Simulation summary

r2SCAN+rVV10 predicts that HfZrO4(101) [P-1]/NiAl(110) [Pm-3m] (remark: an idealized interface; this method failed its lab check) has a reciprocal of the frozen-ion interface capacitance per unit area of 0.4 m²/F and an excess equivalent oxide thickness Δt_eq at fixed ionic positions of 0.1 Å.
r2SCAN+rVV10 gives Nb2O5(100) [C2/c]/WN(0001) [P-6m2] (remark: an idealized interface; this method failed its lab check) a reciprocal of the frozen-ion interface capacitance per unit area of -1.4 m²/F and an excess equivalent oxide thickness Δt_eq at fixed ionic positions of -0.5 Å.
r2SCAN+rVV10 predicts that MgO(100) [Fm-3m]/Pd(100) [Fm-3m] (remark: an idealized interface; this method failed its lab check) has a reciprocal of the frozen-ion interface capacitance per unit area of -1.3 m²/F and an excess equivalent oxide thickness Δt_eq at fixed ionic positions of -0.5 Å.
r2SCAN+rVV10 gives LaAlO3(110) [Pm-3m] (distorted by relaxation)/Rh(110) [Fm-3m] (remark: an idealized interface; this method failed its lab check) a reciprocal of the frozen-ion interface capacitance per unit area of 0.3 m²/F and an excess equivalent oxide thickness Δt_eq at fixed ionic positions of 0.1 Å.